Simulation summary

HSE gives Ga4Al3NP6 (space group No. 160) a formation energy of -0.52 eV atom⁻¹.